Calculated properties

## a free-standing (112) film of 8 cation layers cut from tetragonal (P42/nmc) Hf0.5Zr0.5O2, indexed on a 3.6 × 3.6 × 5.2 Å cell, Hf and Zr in alternate planes, with 1 H2O taken up on each face per 37 Å² cell
LDA on r²SCAN+rVV10 geometries results
remark: the same calculation in r2SCAN+rVV10 missed its lab check; it may have no barrier to the lower form; rough, as the bare film leaves this phase; only metastable
average adsorption energy E_ads per H2O molecule, referenced to the clean slab (negative if favourable): -2.039 eV

## interstitial H in amorphous Ga-Zn oxide (Ga:Zn = 1:1), 32 sampled sites that can trap electrons, Fermi level at the conduction band minimum
DD-PBE0 results
remark: a learned potential made the glass
proportion of sites with a stable charge of -1: 94 %
proportion of sites with a stable charge of +1: 6 %

## gas-phase electron-impact dissociative ionization NbBr3 + e⁻ → Br⁺ + NbBr2 + 2e⁻
ωB97M-V//ωB97X-D3(BJ) results
remark: not checked against measurements
reaction threshold energy from thermochemistry at 0 K: 15.30 eV

## hydrogen interstitial in a-Ga2O3, per-site values, averaged
HSE06 (relaxed in HSE06) results
remark: a learned potential made the glass; not checked against measurements
E_m,min for one proton hop to another O, q = +1: 0.68 eV
minimum one-step migration barrier of H from a metal cation to a lattice oxygen, giving OH, in the -1 charge state: 1.39 eV

## pristine Cu(110), reaction SiMe3(NMe2) → SiMe3* + NMe2* (SiMe3(NMe2) = (dimethylamino)trimethylsilane), 1.08 nm² supercell
r²SCAN+rVV10 results
Si–N separation at the saddle point for the bond that breaks: 2.26 Å
lower bound on the imaginary frequency of the transition state: 217 cm-1

## amorphous InGaZnO4 with a low mass density of 5.53 g cm⁻³, O atom (neighbours Ga at 1.80 Å (which has 4 O), Zn at 1.95 Å (4 O), In at 2.08 Å (3 O); 1.72 Å from the defect) at an O vacancy (charge 0; the missing O was bonded to 3 In and 1 Ga; nearest metals In at 2.2 Å, Ga at 2.2 Å, In at 2.4 Å, In at 2.8 Å and In at 3.0 Å)
r²SCAN ΔSCF results
remark: not checked against measurements; a learned potential made the glass
XPS chemical shift ΔE_b of the O 1s level relative to its mean in the defect-free film: 0.54 eV

## fluorine incorporated in place of oxygen in an amorphous oxide of In, Ga and Zn in the atomic ratio 5:1:6, at an O site with original Zn–O bond lengths of 1.91, 1.93, 1.94 and 1.98 Å
DD-PBE0 results
remark: a learned potential made the glass; not checked against measurements; one site in one model
charge-state transition level (−1/+1) under the CBM: -0.24 eV

## SiOCH model surface of methylated a-SiO2 (2.8 Si-CH3/nm², 1.4 OH/nm²), reaction [C4H9O3P]H* + RuCp2 → [C4H9O3P]Ru(C5H5)* + CpH (RuCp2 = bis(cyclopentadienyl)ruthenium) at a full inhibitor layer of butylphosphonic acid (bound by BuPO3H2 + OH* → PC4H10O3* + H2O; 0.7 per nm²), surface cell area 1.45 nm², p = 10 Pa
transition-state theory on rev-vdW-DF2//r²SCAN+rVV10 results
remark: not checked against measurements; one patch of a glass that a learned potential made; the slab may have a lower form; with estimated vibrations
Arrhenius activation energy for reaction from the adsorbed state (250 °C): 1.93 eV
log10 of the surface reaction rate constant relative to the adsorbed state, k in s⁻¹, T = 250 °C: -6.6
log10(k_−1/s⁻¹) for the reverse step at 250 °C: 5.7
−k_B d ln k_des/d(1/T) of the gaseous product at 250 °C: 1.18 eV
common logarithm of k_des in s⁻¹ for the volatile product at 250 °C: 7.3
log10 of the reactive sticking coefficient at 250 °C: -17.6

## isolated Ru⁰–Cs⁰ atom pair, lowest potential curve found, separated-atom asymptote set to zero
scalar-relativistic PBE0 results
remark: not checked against measurements
pair interaction energy at an interatomic distance of 0.35 Å: 8989.0 eV
pair interaction energy at an interatomic distance of 0.4 Å: 6212.6 eV
pair interaction energy at an interatomic distance of 0.45 Å: 4490.4 eV
pair interaction energy at an interatomic distance of 0.5 Å: 3333.5 eV
pair interaction energy at an interatomic distance of 0.6 Å: 1895.8 eV
pair interaction energy at an interatomic distance of 0.7 Å: 1097.2 eV

## RhAl (rhodium aluminide) (space group Pm-3m, No. 221), Fe_Al at the (110) APB, 1/2[1-11] shift, after a sideways translation away from the ideal geometry
PBEsol on r²SCAN geometries results
remark: not checked against measurements
E_seg at the site nearest the fault plane, negative for binding: 0.068 eV

## isolated Cd⁰–Ba⁰ atom pair, lowest-lying state found, unrestricted orbitals
scalar-relativistic r²SCAN results
remark: spin-contaminated, so the true ground state's may differ
net number of unpaired electrons at 0.6 Å: 0.00
net number of unpaired electrons at 3.5 Å: 0.00

## fcc Rh Σ3(111)[1-10] symmetrical tilt grain boundary with Al solute, substituting for Rh in the grain-boundary plane, one solute per 0.75 nm² of GB area
r2SCAN results
remark: this method missed its lab check
ΔE_seg (bulk Rh substitutional reference, negative = exothermic segregation): -0.07 eV

## MoSi2 (molybdenum disilicide) (space group I4/mmm, No. 139), mode I cleavage on (103), C11b-type, cleavage between two mixed Mo–Si planes spaced 2.00 Å apart
r2SCAN results
dangling-bond density of the as-cut surface: 45.4 per nm²
P-wave modulus perpendicular to the plane: 511 GPa

## H-terminated Ge(111) (one H per surface Ge atom), etch step (*Ge)3GeF + HF(g) + H2O(g) → (*Ge)2GeF2 + *GeH + H2O(g) (HF breaking the Ge-Ge back bond, with H2O as the proton's relay), 1.25 nm² surface cell
r²SCAN+rVV10 results
new Ge-F bond length in the product: 1.76 Å
new Ge-H bond length in the product: 1.55 Å

## amorphous Ga-Zn mixed oxide with a molar Ga-to-Zn ratio of 5:1, Ga atom (bonded to 5 O; 2.15 Å from the defect) at an O vacancy (charge 0; the missing O was bonded to 3 Ga; nearest metals Ga at 1.4 Å, Ga at 1.5 Å, Ga at 2.1 Å, Ga at 3.2 Å and Ga at 3.3 Å)
LAK on r²SCAN geometries results
remark: such values missed their lab check; a learned potential made the glass
⁷¹Ga NMR quadrupolar coupling parameter C_Q: 20.0 MHz

## CH2C(O)CC(C)O on Mo(110)
optB88-vdW//rev-vdW-DF2 results
remark: the same calculation in rev-vdW-DF2 missed its lab check
E_form (ref. CH4(g), H2O(g), H2(g)): 4.47 eV

## V_O + H near the interface of a-HfO2 on a-InGaZn4O7, d_int = 2.7 Å (in a-InGaZn4O7, from interface #1)
HSE06 results
remark: one site in one model; shallow levels aren't counted; the passivant doesn't stay bonded at the defect; includes a wider rearrangement of the stack
stable charge state q for any E_F in the a-InGaZn4O7 gap: 3 e

## gas-phase WF5⁺ production via e⁻ + WF5(NCO) → WF5⁺ + NCO + 2e⁻
PBE0-D3(BJ)//ωB97X-D3(BJ) results
remark: not checked against measurements
reaction threshold energy from thermochemistry at 0 K: 12.79 eV

## reaction Ru(CF3C(O)CC(CF3)O)(hfac)(CO)2* → Ru(hfac)(CO)2* + CF3C(O)CC(CF3)O* on Ru(0001), hfac: hexafluoroacetylacetonate
r²SCAN+rVV10//rev-vdW-DF2 results
remark: the same calculation in rev-vdW-DF2 missed its lab check; close to its periodic image, so may depend on the cell's size
transition-state energy relative to the adsorbed reactant: 0.93 eV

## gaseous Hnacnac, name: N,N'-dimethyl-2,4-pentanediimine (enamine)
ωB97M-V//ωB97X-D3(BJ) results
E(cation, optimized) − E(cation, neutral geometry): -0.16 eV

## MgO (space group Fm-3m), interstitial Al, charge +3, no free-carrier scattering, 1e20 defects/cm³
PBEsol (partly with r²SCAN force constants) + T-matrix and Boltzmann transport results
remark: the same calculation in r2SCAN missed its lab check on dopants that give free carriers; the defect's scattering is probably a little low
phonon thermal conductivity at 300 K including only the defect's force-constant perturbation and not its mass: 31.1 W m-1 K-1

## gaseous ZnCl(OAc), name: (acetato)chlorozinc
ωB97M-V without VV10//ωB97X-D3(BJ) results
remark: not checked against measurements
isotropic static electronic polarizability: 9.79 Å3

## orthorhombic Pca2₁ ZrO2, stress-free, single domain, axis 1 the long one and 3 along the polarization as counted from fluorite
r2SCAN results
remark: not checked against measurements
piezo coefficient d33: -1.9 pm/V
piezo coefficient d31: -3.8 pm/V
piezo coefficient d32: -3.0 pm/V
piezo coefficient d15: -3.6 pm/V
piezo coefficient d24: 8.5 pm/V
d33,f (clamped film, along c): -3.90 pm/V

## Si (space group Fd-3m), interstitial Cu at the 90° Shockley partial, Burgers vector 1/6⟨112⟩, line along ⟨110⟩, glide plane (111), core structure: glide set, with the single-period reconstruction, one defect per 15.4 Å of line
r2SCAN results
remark: not checked against measurements
(+1/0) transition level above the bulk valence band maximum for the defect at the dislocation core: 0.34 eV
Fermi level above the bulk VBM at which the defect in the bulk changes between charge states +1 and 0: 0.66 eV